Formula, Symmetry, Method, Remark, Mixing enthalpy with respect to Cmmm WMoO₄ and Cmmm WMoS₄ [meV per atom]
WMoS₂O₂, "Cmmm, orthorhombic", DFT (PBEsol), doubtful: the cell and its end members may not have kept one structure, 126.5